ordered Ge₀.₇₅Si₀.₂₅ (P-6m2, hexagonal) was studied in r2SCAN, where its frequency of the lowest Γ-point optical mode (negative values denote imaginary frequencies) equals 55.38 cm^-1, its lattice thermal conductivity at 300 K, averaged over x, y and z equals 44.94 W/m-K, its lattice thermal conductivity perpendicular to the c axis at 300 K equals 50.94 W/m-K and its average lattice thermal conductivity of the isotopically pure crystal at 300 K equals 50.92 W/m-K.
Within HSE06, TiPd4 (I4/m) (on the lattice of CrPd4) is found to have a frequency of the lowest Γ-point optical mode (negative values denote imaginary frequencies) of 105.7 cm^-1.